Calculations on a neutral vacant silver site (8-fold site) in Ag3 Ba1 In4 (P4/mmm, No. 123) (32-atom cell, chemical potentials of the pure elements) with DFT-HSE06 (remark: doubtful: it includes the strain energy of another functional's geometry) yield a formation energy of 0.35 eV.
Calculations on lithium incorporated on the aluminum sublattice in purple plague (AuAl2) (site fraction 1/32) with r²SCAN+SOC (remark: doubtful) yield an average DOS within approximately ±0.4 eV of the Fermi level of 0.315 states/eV per atom.
Calculations on Co2 Cu5 Ni3 Pt6 (C2, No. 5) with DFT-r2SCAN (remark: doubtful: the cell and its end members may not have kept one structure) yield an E_mix (ref. CoPt3Ni4 and CoPt3Cu4, both Imm2) of 22.42 meV atom⁻¹.
Calculations on a neutral Ca vacancy (11-fold site) in Ca4Ag3Bi8 (P-4m2) (30-atom cell) with DFT-PBEsol yield a mean radial displacement of the defect's first coordination shell (positive outward) of -0.108 angstrom and a largest displacement magnitude among host-lattice atoms of 0.647 angstrom.
Calculations on a thin (111)-oriented layer of Sn3 Yb1 (approximately 11 Å thick, with Pb on the outermost Sn sites) with MVS yield an average DOS within approximately ±0.2 eV of the Fermi level of 0.404 states/eV per atom.
Calculations on Ir1 Lu1 O12 Sc5 (P1, No. 1) with DFT-r2SCAN yield a shear sound speed (polycrystalline) of 3.635 km s⁻¹ and an elastic Debye temperature θD of 534.9 K.
With AM05, we obtain for gallium incorporated on the aluminum sublattice in Al1 Cu1 Rh2 (P4/mmm, No. 123) (site fraction 1/8) (remark: doubtful: it includes the strain energy of another functional's geometry) a substitution energy of 0.58 eV.
With DFT-HSE06, we obtain for a neutral vacant carbon site in Al1 C1 Nb3 (Cmcm, No. 63) (30-atom cell, chemical potentials of the pure elements) (remark: doubtful: it includes the strain energy of another functional's geometry) a formation energy of 2.66 eV.
With DFT-r2SCAN, we obtain for the (10-10) surface of GdPdTl (P-62m) (13.3 Å film) a surface energy σ of 1.20 J/m².
Calculations on an ultrathin sheet of Hf1 Se2 Te2 Zr1 (Pm, No. 6) (layer number N = 1) with DFT (LDA) (remark: doubtful: it includes the strain energy of another functional's geometry) yield a ΔHf of -1.04 eV/atom.
Calculations on the scheelite gadolinium vanadate(001) surface (11.3 Å thick film) with DFT-HSE06 yield a max. atomic spin moment ms of 6.845 Bohr magnetons.
Calculations on cadmium metasilicate (R-3, No. 148) with RPA@r²SCAN yield a ΔHf of -2.25 eV/atom. Experimentally, CdSiO3 (phase not stated) has a formation enthalpy of -1189 kJ/mol, or -2.465 eV/atom (298 K).
With AM05, we obtain for Ag6 Ca1 Sr2 (P6/mmm, No. 191) (remark: doubtful: it includes the strain energy of another functional's geometry) a ΔHf of -0.22 eV/atom.
Calculations on a neutral vacant palladium site (10-fold site) in Bi2 Ca3 Pd4 (C2/m, No. 12) (supercell size: 36 atoms) with HISS yield an average DOS within approximately ±0.4 eV of the Fermi level of 0.226 states/eV per atom.
Calculations on a neutral Si-on-Nb antisite in TiSiNbGe3 (C2) (36-atom cell) with HSE12s yield an average DOS within approximately ±0.4 eV of the Fermi level of 0.303 states/eV per atom.
Calculations on Co2 Ge3 Hf3 Pt1 (Amm2, No. 38) with SevenNet-l3i5 (machine-learned potential) yield a modulus of rigidity (Hill average) of 55.61 GPa, a Young's modulus E in the Hill approximation of 150.4 GPa, a maximum zone-centre phonon frequency ω_max of the modelled cell of 248.4 cm⁻¹, a ν (Hill average) of 0.352, a speed of sound (longitudinal, polycrystalline) of 4.424 km s⁻¹ and a shear sound speed (polycrystalline) of 2.112 km s⁻¹.
Calculations on Ge3 Se3 Sn1 Te1 (R3m, No. 160) with BEEF-vdW yield a direction-averaged hole mass mh (harmonic mean) of 0.374 m_e.
Calculations on Ag3 Au1 In4 O8 (R-3m, No. 166) with DFT-PBEsol yield a modulus of rigidity (Hill average) of 33.34 GPa, a Young's modulus E in the Hill approximation of 91.92 GPa, a C11 of 171.4 GPa, a C12 of 74.65 GPa, a C13 of 94.56 GPa and a C33 of 320.3 GPa.
Calculations on the rubidium calcium chloride(11-20) surface (R3c, No. 161) (15.1 Å thick film) with DFT-PBEsol yield a surface energy σ of 0.26 J/m².
With DFT-r2SCAN, we obtain for the Mg1 O4 Zn3(010) surface (Cmcm, No. 63) (7.8 Å thick film) a ⟨dNN⟩ of 1.889 angstrom, a film thickness (nucleus to nucleus) of 6.835 angstrom and a minimum nearest-neighbour distance of 1.502 angstrom.
With DFT-HSE06, we obtain for Al substituting for Ga in Ga2S2Se (I41md) (1 in 12) a theoretical largest spacing between adjacent energy levels near the Fermi level of 3.514 eV and a theoretical ε(lowest unoccupied) − ε(highest occupied) of 3.514 eV.
With DFT-HSE06, we obtain for the L12 YPd3(111) surface (Pm-3m, No. 221) (4.7 Å thick film) an average DOS within approximately ±0.2 eV of the Fermi level of 0.369 states/eV per atom.
Calculations on Cd4 Se1 Te4 Zn1 (I-4m2, No. 119) with r²SCAN+SOC yield a direction-averaged hole mass mh (harmonic mean) of 0.175 m_e.
With SevenNet-0 (machine-learned potential), we obtain for Si substituting for Al (site 1 of 3) in InAl5 (P4/mmm) (1 in 20) a substitution energy of 0.37 eV.